formula	space group	theory	result	experiment
CdSc2O4	Cmcm	r2SCAN meta-GGA	calculated least direct gap 3.72 eV	-
B6 Cd1 O18 Pb8	R-3	HSE06 hybrid DFT	calculated least direct gap 4.15 eV	-
scheelite-type NH4IO4	-	HSE06+D3	calculated least direct gap 4.73 eV; calculated band gap with spin-orbit coupling 4.72 eV; density 3.12 g/cm³; energy above competing phases 346 meV/atom	density 3.056 g/cm³ (tetragonal, 291 K)
MgHf2N2Se2	R-3m	HSE06 hybrid DFT	calculated least direct gap 3.29 eV	-